r2SCAN run on Ca3Ir2Si4 [C2/m, #12] finished: absorptive part ε2 of the interband dielectric function averaged from 800 to 2500 nm = 23
r2SCAN run on Sc8C3S4F [R-3m, #166] finished: absorptive part ε2 of the interband dielectric function averaged from 800 to 2500 nm = 9.0
r2SCAN run on LaGaSi [P3m1, #156] finished: absorptive part ε2 of the interband dielectric function averaged from 800 to 2500 nm = 34
r2SCAN run on YScMo2C3 [Cm] finished: absorptive part ε2 of the interband dielectric function averaged from 800 to 2500 nm = 28